Simulation summary

* monoclinic BiGaGe3Hf4O20Sr3 (C2): HSE06 computed E_gap 5.10 eV
* BaFe2Ir2Sb12 (C2/m), temperature: 300, grain: 50: Boltzmann equation in PET-MAD, on a structure that the potential relaxed and DFT didn't κC/(κP + κC) at 300 K (phonon BTE, ML potential) 1.27 %, 4ph share of the total scattering rate of heat-carrying phonons at 300 K (phonon BTE with an ML potential) 5.3 %, phonon mean free path at 50% cumulative lattice thermal conductivity at 300 K (BTE, machine-learning potential) 119.2 nm, aa component of the lattice thermal conductivity tensor at 300 K (phonon Boltzmann equation, ML interatomic potential) 9.57 W/(m·K), κ_lat along the b axis at 300 K from the phonon Boltzmann equation with a machine-learned potential 9.59 W/(m·K), κL along c at 300 K (MLIP-BTE) 9.70 W/(m·K)
* Cu2BeGeSe4 (I-4): r²SCAN computed E_gap 0.61 eV
* monoclinic Fr2O9Si4 (C2/m), (001) slab: r²SCAN ionization potential (IP) 5.06 eV
* tetragonal Be2SiW5 (I4/mcm): r²SCAN average volume per atom 13.2 Å³ per atom
* orthorhombic CoOsRe3 (Cmcm): HSE06 computed E_gap 0.00 eV
* monoclinic ClP3Pt3S3 (Cc): r²SCAN density ρ 6.44 g/cm^3, decomposition energy (negative if stable) -1 meV atom⁻¹, cohesive energy of the solid 4.41 eV atom⁻¹
* orthorhombic Ba2O7Zn5 (Cmc21): r²SCAN magnetic moment per atom 0.00 μB per atom
* rhombohedral GeHfS3 (R3c): r²SCAN+rVV10 E_form -1.07 eV atom⁻¹
* CaGa2O4 (Pna21), (110) surface: r²SCAN (remark: may be polar) surface energy γ 1.31 J/m^2
* RbNaNb2Se4 (P-3m1): r²SCAN+rVV10 E_form -1.18 eV atom⁻¹
* CuAu-ordered AlCuS2: r²SCAN density ρ 3.50 g/cm^3, decomposition energy (negative if stable) 13 meV atom⁻¹, cohesive energy of the solid 4.31 eV atom⁻¹; vs experimental value: AlCuS2 (chalcopyrite, I-42d): density 3.47 g/cm³
* trigonal CGaGeNOZn (P3m1): HSE06 magnetic moment per atom 0.00 μB per atom
* monoclinic Nb6C5H (C2/m): r²SCAN density ρ 7.64 g/cm^3, decomposition energy (negative if stable) 10 meV atom⁻¹, cohesive energy of the solid 7.22 eV atom⁻¹, N(EF) 0.35 per eV per atom
* CsNdO2 (P63/mmc): HSE06 (remark: 4f levels left out) computed E_gap 4.26 eV
* cubic Ba3Bi4O12 (Im-3), (100) slab: PBEsol surface energy γ 0.69 J/m^2
* SrPt2Ge2 (P21/c), (30-2) surface: r²SCAN surface energy γ 0.92 J/m^2
* trigonal Cu3KO2 (P-3m1): DD-r²SCANH with spin-orbit coupling smallest vertical gap relative to the band gap Eg, both from DD-r2SCANH 0.13 eV
* ScSe2 (C2/m), temperature: 300: Boltzmann equation in PET-MAD, on a structure that the potential relaxed and DFT didn't average lattice thermal conductivity at 300 K from the Boltzmann transport equation with a machine-learned potential 4.97 W/(m·K), BTE-calculated κ_latt in the direction of easiest heat flow at 300 K (ML interatomic potential) 6.81 W/(m·K), lattice thermal conductivity along the least conductive direction at 300 K (BTE, machine-learned potential) 2.03 W/(m·K), ratio of largest to smallest principal lattice thermal conductivity at 300 K from the phonon Boltzmann equation with a machine-learnt potential 3.36, κL,avg (300 K, isotopically pure, BTE, MLIP) 5.06 W/(m·K), average phonon linewidth-to-frequency ratio at 300 K from the Boltzmann transport equation with a machine-learned interatomic potential 1.80 %
* cubic IrSbTh (F-43m), temperature: 900, bands: hse06, carriers: holes, doping: 19: perturbation theory (r²SCAN) electronic relative permittivity εel provided to AMSET 20.8
* trigonal Li3NbP4Sr2 (P-3m1), temperature: 900, bands: hse06, carriers: holes, doping: 19: strained cells' levels (r²SCAN, without spin-orbit coupling) deformation potential constant for holes 2.2 eV
* rhombohedral P3SiW (R3m): rev-vdW-DF2 average volume per atom 16.4 Å³ per atom
* cubic CsCuS3Te (P213): r²SCAN+rVV10 bulk modulus B 16 GPa
* tetragonal Al3MgPd4 (I4/mmm), (101) slab: r²SCAN surface energy γ 1.48 J/m^2